S on O's site near the interface of amorphous HfO2 on monolayer WS2, 0.7 Å into the amorphous HfO2 from interface 1, at a site bonded to 2 Hf / r²SCAN+rVV10 (remark: one site in one model; a metastable level in HSE06; not converged with the cell's size; the same calculation in HSE06 missed its lab check) / trap energy above the valence band of 1L WS2, +2/+1 transition: 0.80 eV